At the MACE-MPA-0 (machine-learned potential) level, tetragonal HfN$_3$Nb$_2$ [I4/mmm, #139] (+0.5% (110) biaxial strain) shows an elastic strain energy of 1.073 meV per atom and an avg. in-plane stress (+ = tension) of 2.979 GPa.

According to GFN1-xTB (tight binding), rhombohedral ordered Sn$_{0.5}$Ge$_{0.25}$Si$_{0.25}$ [R3m, #160] (+2.4% uniaxial deformation along [11-20], cell otherwise fixed) has an elastic strain energy of 2.797 meV per atom and an axial stress under uniaxial loading (tensile positive) of 1.393 GPa.

According to DFT-PBEsol, trigonal Cu$_2$GaO$_4$Sc [P312, #149] (+3% (0001) biaxial strain) has an elastic strain energy of 14.22 meV per atom and an avg. in-plane stress (+ = tension) of 6.413 GPa.

According to DFT-PBEsol, cubic AlN [Fm-3m, #225] (-2% (111) biaxial strain) has an elastic strain energy of 15.93 meV per atom and an avg. in-plane stress (+ = tension) of -15.83 GPa.

According to PET-OMat-S (machine-learned potential), zinc-blende CdSe [F-43m, #216] ([001]–[110] shear strain: +2.25%) has an elastic strain energy of 1.013 meV per atom and a shear stress component of 0.489 GPa.

According to DFT-PBEsol, monoclinic ordered Cd$_{0.75}$Hg$_{0.25}$S$_{0.75}$Se$_{0.25}$ [Pm, #6] (+3% uniaxial deformation along [001], cell otherwise fixed) has an elastic strain energy of 5.218 meV per atom and an axial stress under uniaxial loading (tensile positive) of 2.367 GPa.

According to rev-vdW-DF2, tetragonal O$_6$PbSn$_5$ [P4mm, #99] (-1.5% (001) biaxial strain) has an elastic strain energy of 4.428 meV per atom and an avg. in-plane stress (+ = tension) of -2.457 GPa.

According to PET-OMat-S (machine-learned potential), orthorhombic N$_2$TaV [Amm2, #38] (+0.8% (001) biaxial strain) has an elastic strain energy of 2.870 meV per atom and an avg. in-plane stress (+ = tension) of 5.798 GPa.

At the PBE+D3(BJ) level, orthorhombic ordered W$_{0.5}$Mo$_{0.5}$Se$_2$ [Pmma, #51] (-2% (100) biaxial strain) shows an elastic strain energy of 12.15 meV per atom and an avg. in-plane stress (+ = tension) of -4.906 GPa.

At the PET-OMAD-S (machine-learned potential) level, triclinic ordered In$_{1.25}$Ga$_{0.75}$O$_3$ [P1, #1] (ε$_{biax}$ = +2% in the (001) plane, all other strains zero) shows an elastic strain energy of 10.51 meV per atom and an avg. in-plane stress (+ = tension) of 7.161 GPa.

At the DFT-PBEsol level, weberite-type O$_7$TaY$_3$ [C222$_1$, #20] ([010]–[001] shear strain: +3.38%) shows an elastic strain energy of 4.724 meV per atom and a shear stress component of 3.415 GPa.

At the PET-OMat-S (machine-learned potential) level, an isolated sheet of AlFeP2S6 (-2.4% uniaxial strain along the shortest lattice vector) shows an elastic strain energy of 4.155 meV per atom and a 2D uniaxial stress σ (positive in tension) of -1.892 N/m.

At the PET-OMAD-S (machine-learned potential) level, Hf4ZrC5 [R-3m] (-2.25% biaxial strain in the (0001) plane) shows an elastic strain energy of 18.05 meV per atom and an avg. in-plane stress (+ = tension) of -11.11 GPa.

At the GFN1-xTB (tight binding) level, zinc-blende BP [F-43m] (-1% uniaxial strain along [110]) shows an elastic strain energy of 1.242 meV per atom and an axial stress under uniaxial loading (tensile positive) of -3.372 GPa.

According to DFT-r2SCAN, tetragonal N$_3$TaZr$_2$ [I4/mmm, #139] (+1.5% [100] uniaxial strain) (remark: doubtful) has an elastic strain energy of 1.946 meV per atom.

According to PET-OMat-S (machine-learned potential), tetragonal InN$_2$Y [P4/mmm, #123] (ε$_{biax}$ = +2% in the (001) plane, all other strains zero) has an elastic strain energy of 11.19 meV per atom and an avg. in-plane stress (+ = tension) of 6.002 GPa.

According to PET-MAD-S 1.6+D3(BJ) (machine-learned potential), rock-salt GaN (+1.6% uniaxial deformation along [111], cell otherwise fixed) has an elastic strain energy of 3.941 meV per atom and an axial stress under uniaxial loading (tensile positive) of 8.519 GPa.

According to PET-MAD-S 1.6 (machine-learned potential), trigonal ordered Ga$_{0.5}$Al$_{0.5}$N [P3m1, #156] (-2.25% uniaxial deformation along [11-20], cell otherwise fixed) has an elastic strain energy of 6.508 meV per atom and an axial stress under uniaxial loading (tensile positive) of -8.689 GPa.

According to PET-MAD-S 1.6 (machine-learned potential), Al3AsSb2 [Imm2] (-1% biaxial strain in the (001) plane) has an elastic strain energy of 1.444 meV per atom and an avg. in-plane stress (+ = tension) of -0.859 GPa.

According to DFT-PBEsol, monoclinic ordered LiTa$_{0.5}$Nb$_{0.5}$O$_3$ [C2, #5] (+2% (100) biaxial strain) has an elastic strain energy of 3.311 meV per atom and an avg. in-plane stress (+ = tension) of 2.612 GPa.

According to DFT-PBE, trigonal ordered Si$_{0.25}$Ge$_{0.75}$ [P3m1, #156] (+1% (0001) biaxial strain) has an elastic strain energy of 2.294 meV per atom and an avg. in-plane stress (+ = tension) of 1.581 GPa.

According to PET-OMAD-S (machine-learned potential), tetragonal La$_2$PbS$_4$ [I-42d, #122] (-0.8% (110) biaxial strain) has an elastic strain energy of 0.859 meV per atom and an avg. in-plane stress (+ = tension) of -0.725 GPa.

At the MACE-MPA-0 (machine-learned potential) level, monoclinic C$_2$Nb$_2$TaV [Cm, #8] (+2.4% [100] uniaxial strain) shows an elastic strain energy of 3.836 meV per atom and an axial stress under uniaxial loading (tensile positive) of 4.065 GPa.

According to MACE-MPA-0 (machine-learned potential), orthorhombic Al$_2$Ti [Cmmm, #65] ([010]–[100] shear strain: +1.8%) has an elastic strain energy of 1.512 meV per atom and a shear stress component of 1.710 GPa.

According to DFT-PBE, AgCuO [Cmme] (+2.4% uniaxial strain along [001]) has an elastic strain energy of -0.067 meV per atom.

According to MACE-MPA-0 (machine-learned potential), orthorhombic Ba$_2$Cu$_3$O$_7$Y [Pmmm, #47] (+3% uniaxial deformation along [100], cell otherwise fixed) has an elastic strain energy of 7.682 meV per atom and an axial stress under uniaxial loading (tensile positive) of 5.778 GPa.

At the DFT-PBE level, vacancy-ordered double perovskite Cl$_6$Cs$_2$Sn (-3% (110) biaxial strain) shows an elastic strain energy of 3.277 meV per atom and an avg. in-plane stress (+ = tension) of -0.525 GPa.

At the DFT (LDA) level, GaAl2AsSb2 [P3m1] (-2.25% biaxial strain in the (0001) plane) shows an elastic strain energy of 11.70 meV per atom and an avg. in-plane stress (+ = tension) of -3.311 GPa.

According to PET-OMAD-S (machine-learned potential), Cd8SSe4Te3 [P3m1] (+1% biaxial strain in the (0001) plane) has an elastic strain energy of 1.417 meV per atom and an avg. in-plane stress (+ = tension) of 0.749 GPa.

At the PET-OMat-S (machine-learned potential) level, orthorhombic BaO$_3$Ti [C222$_1$, #20] (+0.5% [001] uniaxial strain) shows an elastic strain energy of 0.243 meV per atom and an axial stress under uniaxial loading (tensile positive) of 1.114 GPa.

According to optB86b-vdW, cubic ordered Sn$_{0.75}$Si$_{0.25}$C [P-43m, #215] (ε$_{biax}$ = +2.4% in the (001) plane, all other strains zero) has an elastic strain energy of 16.82 meV per atom and an avg. in-plane stress (+ = tension) of 7.331 GPa.

At the DFT-r2SCAN level, monoclinic ordered Si$_{2.5}$Ge$_{0.5}$N$_4$ [Pm, #6] (ε$_{biax}$ = +3% in the (001) plane, all other strains zero) (remark: doubtful) shows an elastic strain energy of 32.28 meV per atom.